Computed values

crystal, space group, functional, result
SrEuH₂I₂, P4mm, r2SCAN+rVV10, magnetisation μ0M 0.54 T
V-W-Rh-Ir compound VWRhIr, I4̄m2, r²SCAN, calculated bandgap energy 0.00 eV